Computed values

orthorhombic ordered HfSn$_{0.5}$Ge$_{0.5}$O$_{4}$ (Immm) by revPBE (remark: doubtful: it includes the strain energy of another functional's geometry) -> energy of mixing from HfGeO4 and HfSnO4 in the Cmmm structure 4.634 meV/atom